[HSE06+SOC] AgIn₅Se₈ [P-42m, No. 111]: intrinsic carrier concentration at 900 K = 4.5e+16 cm⁻³
[r2SCAN+SOC] CuTe₂Br [P2₁/c, No. 14] (remark: The undoped crystal's own electrons and holes change the coefficient by 10 μV/K or more up to 10¹⁸ per cm³ at 600 K and up to 10²⁰ at 900 K, and the second set's often at heavier doping and lower temperature too. Those values, of which some even have their sign reversed, hang on the gap, and on giving electrons and holes the same relaxation time. r2SCAN usually makes a gap too narrow. HSE06 gives these bands a gap of 1.25 eV): intrinsic carrier concentration at 600 K = 3.1e+17 cm⁻³, intrinsic carrier concentration at 900 K = 6.2e+18 cm⁻³
[r2SCAN+SOC] chalcopyrite AgInTe₂ (remark: The undoped crystal's own electrons and holes change the coefficient by 10 μV/K or more up to 10¹⁸ per cm³ at 600 K and up to 10¹⁹ at 900 K, and the second set's often at heavier doping and lower temperature too. Those values, of which some even have their sign reversed, hang on the gap, and on giving electrons and holes the same relaxation time. r2SCAN usually makes a gap too narrow. HSE06 gives these bands a gap of 0.79 eV): intrinsic carrier concentration at 300 K = 6.5e+14 cm⁻³, intrinsic carrier concentration at 600 K = 1.3e+17 cm⁻³, intrinsic carrier concentration at 900 K = 1e+18 cm⁻³
[r2SCAN+SOC] CsCuZrSe₃ [Cmcm, No. 63] (remark: The undoped crystal's own electrons and holes change the coefficient by 10 μV/K or more up to 10¹⁹ per cm³ at 600 K and up to 10¹⁹ at 900 K, and the second set's often at heavier doping and lower temperature too. Those values hang on the gap, and on giving electrons and holes the same relaxation time. r2SCAN usually makes a gap too narrow. HSE06 gives these bands a gap of 0.95 eV): intrinsic carrier concentration at 300 K = 3.3e+15 cm⁻³, intrinsic carrier concentration at 600 K = 1.1e+18 cm⁻³, intrinsic carrier concentration at 900 K = 9.6e+18 cm⁻³
[r2SCAN+SOC] CdAl₄P₄Se [R3m, No. 160]: intrinsic carrier concentration at 900 K = 1.5e+15 cm⁻³
[HSE06+SOC] η-TiNi₃ [P6₃/mmc, No. 194]: intrinsic carrier concentration at 300 K = 1.4e+21 cm⁻³, intrinsic carrier concentration at 600 K = 1.4e+21 cm⁻³, intrinsic carrier concentration at 900 K = 1.5e+21 cm⁻³
[HSE06+SOC] Ca₅As₃F [I4/mcm, No. 140]: intrinsic carrier concentration at 900 K = 6.9e+15 cm⁻³
[r2SCAN+SOC] Rb3OBr [Pm-3m] (remark: The undoped crystal's own electrons and holes change the coefficient by 10 μV/K or more up to 10¹⁸ per cm³ at 600 K and up to 10¹⁹ at 900 K, and the second set's often at heavier doping and lower temperature too. Those values, of which some even have their sign reversed, hang on the gap, and on giving electrons and holes the same relaxation time. r2SCAN usually makes a gap too narrow. HSE06 gives these bands a gap of 1.61 eV): intrinsic carrier concentration at 600 K = 3.9e+16 cm⁻³, intrinsic carrier concentration at 900 K = 1.1e+18 cm⁻³
[HSE06+SOC] La₃BiO₃ [C2/m, No. 12]: intrinsic carrier concentration at 600 K = 2.2e+16 cm⁻³, intrinsic carrier concentration at 900 K = 9.2e+17 cm⁻³
[r2SCAN+SOC] Ca₃SnH₂ [Cmcm, No. 63] (remark: The undoped crystal's own electrons and holes change the coefficient by 10 μV/K or more up to 10¹⁹ per cm³ at 600 K and up to 10²⁰ at 900 K, and the second set's often at heavier doping and lower temperature too. Those values, of which some even have their sign reversed, hang on the gap, and on giving electrons and holes the same relaxation time. r2SCAN usually makes a gap too narrow. HSE06 gives these bands a gap of 0.51 eV): intrinsic carrier concentration at 300 K = 1.1e+16 cm⁻³, intrinsic carrier concentration at 600 K = 1.2e+18 cm⁻³, intrinsic carrier concentration at 900 K = 8.9e+18 cm⁻³
[r2SCAN+SOC] SrIrP [P2₁3, No. 198] (remark: The undoped crystal's own electrons and holes change the coefficient by 10 μV/K or more up to 10²¹ per cm³ at 300 K, up to 10²¹ at 600 K and up to 10²¹ at 900 K, and the second set's often at heavier doping and lower temperature too. Those values hang on the overlap, and on giving electrons and holes the same relaxation time. r2SCAN can close a real gap. HSE06 gives these bands no gap): intrinsic carrier concentration at 300 K = 1.3e+21 cm⁻³, intrinsic carrier concentration at 600 K = 1.3e+21 cm⁻³, intrinsic carrier concentration at 900 K = 1.3e+21 cm⁻³
[r2SCAN+SOC] ordered Mg₀.₂₅Hg₀.₂₅Cd₀.₅Se [I-42m, No. 121] (remark: The undoped crystal's own electrons and holes change the coefficient by 10 μV/K or more up to 10¹⁸ per cm³ at 900 K, and the second set's often at heavier doping and lower temperature too. Those values hang on the gap, and on giving electrons and holes the same relaxation time. r2SCAN usually makes a gap too narrow. HSE06 gives these bands a gap of 1.50 eV): intrinsic carrier concentration at 600 K = 6.7e+14 cm⁻³, intrinsic carrier concentration at 900 K = 4.2e+16 cm⁻³
[HSE06+SOC] Na2AuAs [Cmcm]: intrinsic carrier concentration at 600 K = 6.9e+16 cm⁻³, intrinsic carrier concentration at 900 K = 1.3e+18 cm⁻³
[r2SCAN+SOC] LaAuSb2 [P4/nmm] (remark: The undoped crystal's own electrons and holes change the coefficient by 10 μV/K or more up to 10²¹ per cm³ at 300 K, up to 10²¹ at 600 K and up to 10²¹ at 900 K, and the second set's often at heavier doping and lower temperature too. Those values, of which some even have their sign reversed, hang on the overlap, and on giving electrons and holes the same relaxation time. r2SCAN can close a real gap. HSE06 gives these bands no gap): intrinsic carrier concentration at 300 K = 1.1e+21 cm⁻³, intrinsic carrier concentration at 600 K = 1.2e+21 cm⁻³, intrinsic carrier concentration at 900 K = 1.2e+21 cm⁻³
[r2SCAN+SOC] SrZnPF [P4/nmm, No. 129] (remark: The undoped crystal's own electrons and holes change the coefficient by 10 μV/K or more up to 10¹⁸ per cm³ at 900 K, and the second set's often at heavier doping and lower temperature too. Those values hang on the gap, and on giving electrons and holes the same relaxation time. r2SCAN usually makes a gap too narrow. HSE06 gives these bands a gap of 1.69 eV): intrinsic carrier concentration at 600 K = 9e+14 cm⁻³, intrinsic carrier concentration at 900 K = 7.1e+16 cm⁻³
[r2SCAN+SOC] GaAlSb2 [I-42d] (remark: The undoped crystal's own electrons and holes change the coefficient by 10 μV/K or more up to 10¹⁸ per cm³ at 900 K, and the second set's often at heavier doping and lower temperature too. Those values hang on the gap, and on giving electrons and holes the same relaxation time. r2SCAN usually makes a gap too narrow. HSE06 gives these bands a gap of 1.23 eV): intrinsic carrier concentration at 600 K = 5.1e+15 cm⁻³, intrinsic carrier concentration at 900 K = 2.2e+17 cm⁻³
[HSE06+SOC] Bi₃SbTe₆ [R-3m, No. 166]: intrinsic carrier concentration at 300 K = 8.9e+17 cm⁻³, intrinsic carrier concentration at 600 K = 1e+19 cm⁻³, intrinsic carrier concentration at 900 K = 3e+19 cm⁻³
[r2SCAN+SOC] Y₆Ge₃S₁₄ [P3, No. 143] (remark: The undoped crystal's own electrons and holes change the coefficient by 10 μV/K or more up to 10¹⁸ per cm³ at 900 K, and the second set's often at heavier doping and lower temperature too. Those values hang on the gap, and on giving electrons and holes the same relaxation time. r2SCAN usually makes a gap too narrow. HSE06 gives these bands a gap of 1.98 eV; The holes are so heavy that they may hop rather than move in bands, which the calculation assumes): intrinsic carrier concentration at 900 K = 6.4e+16 cm⁻³
[r2SCAN+SOC] Na₂Se₂ [P6₃/mmc, No. 194] (remark: The undoped crystal's own electrons and holes change the coefficient by 10 μV/K or more up to 10¹⁸ per cm³ at 600 K and up to 10¹⁹ at 900 K, and the second set's often at heavier doping and lower temperature too. Those values, of which some even have their sign reversed, hang on the gap, and on giving electrons and holes the same relaxation time. r2SCAN usually makes a gap too narrow. HSE06 gives these bands a gap of 1.27 eV): intrinsic carrier concentration at 600 K = 4.2e+16 cm⁻³, intrinsic carrier concentration at 900 K = 1e+18 cm⁻³
[HSE06+SOC] KTiPSe₅ [C2/m, No. 12]: intrinsic carrier concentration at 900 K = 2e+16 cm⁻³
[HSE06+SOC] Cu₂ZnGeTe₃S [Cm, No. 8]: intrinsic carrier concentration at 300 K = 1.7e+15 cm⁻³, intrinsic carrier concentration at 600 K = 3e+17 cm⁻³, intrinsic carrier concentration at 900 K = 2.5e+18 cm⁻³
[r2SCAN+SOC] RhSb2 [P21/c] (remark: The undoped crystal's own electrons and holes change the coefficient by 10 μV/K or more up to 10¹⁹ per cm³ at 300 K, up to 10²⁰ at 600 K and up to 10²⁰ at 900 K, and the second set's often at heavier doping and lower temperature too. Those values, of which some even have their sign reversed, hang on the gap, and on giving electrons and holes the same relaxation time. HSE06 gives these bands a gap of 0.14 eV): intrinsic carrier concentration at 300 K = 3.7e+18 cm⁻³, intrinsic carrier concentration at 600 K = 3.1e+19 cm⁻³, intrinsic carrier concentration at 900 K = 9.6e+19 cm⁻³
[HSE06+SOC] ordered In₀.₅Al₀.₅Sb [P-4m2, No. 115]: intrinsic carrier concentration at 600 K = 5.3e+14 cm⁻³, intrinsic carrier concentration at 900 K = 4.1e+16 cm⁻³
[r2SCAN+SOC] Sr₃SbN [P6₃/mmc, No. 194]: intrinsic carrier concentration at 600 K = 3.4e+14 cm⁻³, intrinsic carrier concentration at 900 K = 3.7e+16 cm⁻³